- (110)-oriented tetragonal CrPt₅ surface (P4/mmm), 3.8 Å thick: LDA electronic density of states near the Fermi level (within about 0.2 eV) 1.538 states/eV per atom, spin polarization near the Fermi level 8.16 %, highest spin magnetic moment among all atomic sites 0.598 μB
- Ta₄WRu, thin film exposing the (110) face, thickness ≈ 9 Å, Fe substituted for the outermost Ru: GGA-PBEsol computed electronic band gap 0.0 eV
- rhombohedral Zr₃Pd₄ (R3̄), Pd-site Cu (site 2 of 3), 1 out of 16: r²SCAN cell parameter a 12.59 Å, lattice parameter c 5.517 Å, average bond length at the dopant site (8 nearest neighbors) 2.874 Å, lattice volume change on a per-atom basis -0.113 %
- tetragonal CrMn₂Si (P4/mmm), neutral Mn-on-Cr antisite, 32-atom supercell: r²SCAN (remark: doubtful) electronic density of states near the Fermi level (within about 0.4 eV) 0.624 states/eV per atom, spin polarization near the Fermi level 55.99 %, total spin moment ms of the cell 1.712 μB, highest spin magnetic moment among all atomic sites 2.709 μB
- (112̄0)-oriented hexagonal CrMo₂CN₂ surface (P6̄m2), 5.6 Å thick: PBEsol+DMFT largest screened d-shell local moment in the paramagnetic phase 0.894 μB, highest instantaneous on-site magnetic moment of the d electrons 2.154 μB, mass enhancement m*/m 1.408
- Sr2P (Fd-3m): MACE-MPA-0 (machine-learned potential) volume per atom 41 Å3/atom
- ZrTaO4 (P21/c), (001) surface, 5.3 Å film: LDA (remark: doubtful: it includes the strain energy of another functional's geometry) surface formation energy 1.5 J/m²
- (010)-oriented monoclinic Zr₂CoS₄ surface (Cm), 8.9 Å thick: HSE12s (remark: doubtful: this k-mesh is coarse for a metal) E_vac − EF 4.3 eV
- monoclinic ordered ZnS₀.₄Se₀.₂Te₀.₄ (Cm): Stillinger-Weber (force field) bulk elastic modulus 84 GPa
- cubic Cs₂KMoF₆ (Fm3̄m), neutral interstitial Cs, 30-atom simulation cell, with respect to the elemental phases: r2SCAN+rVV10 (remark: doubtful: it includes the strain energy of another functional's geometry) ΔEf 4.5 eV
- Na3TeF (R-3m), Sb substituting for Te, 1 in 7: HSE computed maximum bandgap in the neighbourhood of the Fermi energy 1.886 eV, computed highest occupied to lowest unoccupied eigenvalue gap 0.792 eV, total spin moment ms of the cell 1 μB, highest spin magnetic moment among all atomic sites 0.434 μB
- Ni5AlSeS (Cmcm): PBEsol+DMFT largest screened d-shell local moment in the paramagnetic phase 0.082 μB, highest instantaneous on-site magnetic moment of the d electrons 1.026 μB, mass enhancement m*/m 1.378